Computed values

Crystal	Symmetry	System	Functional	Remark	Result
cubic Pd3In	Pm-3m	Ag_{In}, 1 in every 8 substituted	GGA-PBEsol	-	a-axis lattice constant 3.963 angstrom; average nearest-neighbor distance at the 12-coordinate dopant site 2.802 angstrom; lattice volume change on a per-atom basis -0.493 %
tetragonal Sr2LiAgTe2F2	P-4m2	-	r²SCAN	-	atomic volume 22.5 Å³ per atom
HfSiO4	I41/amd	Au substituting for Si, 1 in 6	r²SCAN	-	net spin magnetic moment per cell 1 μB; maximum local spin moment 0.291 μB
BaCuSe2	-	film with its surfaces parallel to the (001) planes, about 9 Å thick, orientation given in the ordered crystal's axes, with tellurium in place of the outermost selenium	TM	-	work function φ 5.29 eV
tetragonal Ba7Bi3O2	I4/mmm	neutral N_{i}, pure-element reservoirs, 24-atom supercell	GGA-PBEsol	-	energy of formation -0.01 eV
Ru2CuAl3	P4/nmm	neutral B interstitial, 24-atom cell	r²SCAN	-	density of states within about 0.4 eV of the Fermi energy 0.337 states/eV per atom
Pb6HfO8	Fm-3m	-	SevenNet-0 (machine-learned potential)	-	shear modulus (VRH average) 32.10 GPa; Young's modulus E in the Hill approximation 84.93 GPa; C11 131.9 GPa; C12 54.06 GPa; C44 28.20 GPa; highest zone-center phonon frequency of the computed cell 532.6 cm^-1
tetragonal LuCu2O4	I41/a	Cd_{Cu}, 1 in every 8 substituted	GGA-PBEsol	-	a-axis lattice constant 5.610 angstrom; c 9.524 angstrom; average nearest-neighbor distance at the 4-coordinate dopant site 2.178 angstrom; lattice volume change on a per-atom basis 2.785 %
monoclinic BaScAsO5	C2/c	neutral V_{O} (site 2 of 3), pure-element reservoirs, 32-atom supercell	MACE-MPA-0 (machine-learned potential)	-	energy of formation 2.94 eV
orthorhombic K2Te3 (potassium tritelluride)	Pnma	S_{Te} (6-fold site), 1 in every 24 substituted	r²SCAN+D3(BJ)	-	energy of substitution 0.12 eV
TlCuSe	P4/nmm	neutral Tl vacancy, 24-atom cell	LDA	-	theoretical gap between the highest occupied and lowest unoccupied levels 0.000 eV
Sc6ZnBi2	P-62m	-	SevenNet-l3i5 (machine-learned potential)	-	shear modulus (VRH average) 21.78 GPa; Young's modulus E in the Hill approximation 58.22 GPa; C11 90.47 GPa; C12 44.61 GPa; C13 50.21 GPa; C33 66.94 GPa
Hf3SiN	-	film with its surfaces parallel to the (110) planes, about 10 Å thick, orientation given in the ordered crystal's axes, with titanium in place of the outermost hafnium	GGA-PBEsol	-	work function φ 3.63 eV
monoclinic NbP2 (niobium diphosphide)	C2/m	(010) slab, 4.9-Å-thick slab	r²SCAN	-	work function φ 4.39 eV
orthorhombic ordered Mg0.5Hg0.5Se	Pmn21	-	r²SCAN	-	shear modulus (VRH average) 15.60 GPa; Young's modulus E in the Hill approximation 42.35 GPa; Poisson's ratio from the Hill-averaged bulk and shear moduli 0.357; polycrystalline longitudinal sound velocity 3.508 km/s; transverse wave speed cT in a polycrystalline solid 1.653 km/s; Debye temperature from elastic wave velocities 182.7 K
orthorhombic ScGa	Cmcm	(100) slab, 7.9-Å-thick slab	HISS	doubtful: it includes the strain energy of another functional's geometry	surface formation energy 1.68 J/m2